cubic spinel MgO$_4$V$_2$ | r2SCAN+rVV10 (remark: not the ground state) | magnetic moment per atom: 0.57 Bohr magnetons per atom
orthorhombic MnO$_3$Sr$_2$ [Immm] | GGA-PBEsol | magnetic moment per atom: 0.52 Bohr magnetons per atom
tetragonal F$_4$Tl$_2$V [I4/mmm], +1.6% isotropic strain within the (001) plane | HISS | magnetic moment per atom: 0.43 Bohr magnetons per atom
monoclinic F$_8$InNi$_2$ [C2/m], at the lattice parameters of Pd$_2$InF$_8$ | rVV10 | magnetic moment per atom: 0.27 Bohr magnetons per atom
tetragonal FeMgPt$_2$ [P4/mmm] | DFT-LDA | magnetic moment per atom: 0.84 Bohr magnetons per atom
triclinic F$_6$GeMn [P$\bar{1}$] | GGA-PBEsol | magnetic moment per atom: 0.00 Bohr magnetons per atom
trigonal Mn$_2$S$_6$Ti [P$\bar{3}$m1] | HSE | magnetic moment per atom: 0.67 Bohr magnetons per atom
cubic Co$_4$MgSc [F$\bar{4}$3m] | DFT-LDA | magnetic moment per atom: 0.69 Bohr magnetons per atom
cubic CrPd$_3$ [Pm$\bar{3}$m], at the lattice parameters of CrRh$_3$ | rVV10 | magnetic moment per atom: 0.62 Bohr magnetons per atom
trigonal S$_3$TeTiW [P3m1] | GGA-PBEsol | magnetic moment per atom: 0.00 Bohr magnetons per atom
trigonal AuErY$_2$Zn$_2$ [P$\bar{3}$m1] | HSE | magnetic moment per atom: 0.53 Bohr magnetons per atom
tetragonal GeMnSr [P4/nmm], [001] axis strained uniaxially by +2% | AM05 | magnetic moment per atom: 0.74 Bohr magnetons per atom
cubic AlCo$_4$Ti [F$\bar{4}$3m] | PBEsol+SOC | magnetic moment per atom: 0.49 Bohr magnetons per atom
HfCo2Ag [P4/mmm] | DFT-LDA | magnetic moment per atom: 0.19 Bohr magnetons per atom
tetragonal Cu$_2$FePd [P4mm], uniaxially strained by +2% along [100], zero transverse strain | WC | magnetic moment per atom: 0.78 Bohr magnetons per atom
corundum-type Mn$_2$O$_3$ | r2SCAN+SOC | magnetic moment per atom: 1.60 Bohr magnetons per atom
B2 CoTi, +4.5% shear deformation between [001] and [110] | r2SCAN+SOC | magnetic moment per atom: 0.44 Bohr magnetons per atom
L12 Mn3Ge [Pm-3m], +2.4% uniaxial strain along [001] | r²SCAN | magnetic moment per atom: 2.35 Bohr magnetons per atom [lab value: unstrained Mn3Ge (D0_22, I4/mmm): saturation moment per atom = 0.23 μB (298 K, composition Mn3.4Ge)]
C15 Co$_2$Ta | r²SCAN | magnetic moment per atom: 1.04 Bohr magnetons per atom
FeIrRhGe [F-43m] | PBEsol+SOC | magnetic moment per atom: 0.87 Bohr magnetons per atom
monoclinic CdO$_6$RuSr$_2$ [C2/m] | LAK | magnetic moment per atom: 0.20 Bohr magnetons per atom
tetragonal Al$_2$Co$_3$Cu [P4mm], -1.5% isotropic strain within the (001) plane | optB88-vdW | magnetic moment per atom: 0.40 Bohr magnetons per atom
tetragonal Al$_3$MnRh$_2$ [P4/mmm], +0.75% isotropic strain within the (001) plane | HSE | magnetic moment per atom: 0.53 Bohr magnetons per atom
tetragonal CoMnZn$_4$ [P4/mmm], [100] axis strained uniaxially by -3% | GGA-PBEsol | magnetic moment per atom: 0.47 Bohr magnetons per atom